{"compound": "Cs₂NaGdH₄F₂", "space_group": "I4/mmm", "method": "r²SCAN+rVV10", "remark": "the magnetic order is undecided", "largest atomic moment [μB]": 6.82, "magnetisation [T]": 0.43, "lead of parallel spins over the best other order [meV per magnetic atom]": 0.0}
{"compound": "CoOsP", "space_group": "Pnma", "method": "r2SCAN", "remark": "the magnetic order is undecided", "largest atomic moment [μB]": 1.76, "magnetisation [T]": 0.00, "size of the spin polarisation at Fermi level [%]": 0.00, "lead of parallel spins over the best other order [meV per magnetic atom]": -1.5}